We ran DFT (r2SCAN) on Ni8Cu [I4/mmm] and found that its density is 9.28 g/cm³, its energy above competing phases is 30 meV/atom, its cohesive energy is 4.54 eV/atom and its states at Fermi level is 1.31 per eV per atom.
We ran DFT (r2SCAN) on the anti-ThCr2Si2-type La2BiO2(102) surface and found that its surface energy is 0.72 J/m².
Experiment gives P (red, triclinic) a formation enthalpy of -17.6 kJ/mol (298 K). When P (elemental phosphorus) [#63] (NSP calculation) is calculated with HSEsol, the formation energy is 0.00 eV per atom.
When LiSc2F7 [I-4m2] is calculated with DFT (r2SCAN), the volume is 14.3 Å³ per atom.
We ran r2SCAN0, of the electrons alone, at long wavelengths on Y2W3O12 (yttrium tungstate) [#2] and found that its refractive index is 1.716 and its birefringence is 0.047.
When NaLiCuAsS4 [#82] is calculated with r2SCAN+rVV10, the bulk modulus is 42 GPa.
We ran DFT (r2SCAN) on rock-salt InP [Fm-3m] and found that its resistivity at 300 K of a square wire 8 nm wide in r2SCAN, with any correction for spin-orbit coupling is 49.8 μΩ cm, its Drude lifetime of the electrons at 300 K in r2SCAN, with any correction for spin-orbit coupling is 3.1 fs, its phonon-limited resistivity at 77 K by Ziman's formula in r2SCAN, with any correction for spin-orbit coupling is 7.01 μΩ cm, its plasma energy in r2SCAN, with any correction for spin-orbit coupling is 6.20 eV, its rise of the phonon-limited resistivity with temperature at 300 K in r2SCAN, with any correction for spin-orbit coupling is 0.356 % per K and its ratio of the highest to the lowest resistivity by direction in r2SCAN, with any correction for spin-orbit coupling is 1.00.
We ran r2SCAN+rVV10 on Ca2YSi5 [#38] and found that its volume is 21.1 Å³ per atom.